Computed values

| crystal | symmetry | case | method | surface energy γ [J m⁻²] |
|---|---|---|---|---|
| LaB2O4Cl(010) surface | P-1 | top layer Cl, then La, O and O | DFT (r2SCAN) | 0.69 |
| ZnBaSi(10-12) surface | P6_3/mmc | top layer ZnSi, then 2 Ba | DFT (r2SCAN) | 0.72 |
| NaAlH4 | I41/a | (112) surface, ending in H over H | DFT (r2SCAN) | 0.24 |
| La2Cu2In | P4/mbm | (100) surface, ending in half a plane of In over Cu | DFT (r2SCAN) | 1.17 |